First-principles data

N12 predicts that ZrCaSiGeO<sub>7</sub> in P1 (remark: doubtful: it includes the strain energy of another functional's geometry) has a formation energy of -2.82 eV per atom.
PET-OMat-S (machine-learned potential) gives Fe<sub>4</sub>CaSrGe<sub>4</sub> in Cmmm a formation energy of -0.29 eV per atom.
r²SCAN predicts that niobium pentoxide in C2/m has a formation energy of -2.77 eV per atom. As measured, Nb2O5 (phase not stated) has a formation enthalpy of -1905.8 kJ/mol.
r²SCAN gives PdMo<sub>2</sub>Ti<sub>3</sub> in P4/mmm a formation energy of -0.29 eV per atom.
PBEsol predicts that PbGaAlSe4 in P4/nbm has a formation energy of -0.67 eV per atom.
SCAN predicts that 2H-NbSe2 in P63/mmc (remark: doubtful: it includes the strain energy of another functional's geometry) has a formation energy of -0.93 eV per atom.
HSE06 predicts that MoHf<sub>3</sub>CN<sub>3</sub> in Amm2 has a formation energy of -1.27 eV per atom.
HSE06 gives YAu5 in P-62m a formation energy of -0.44 eV per atom.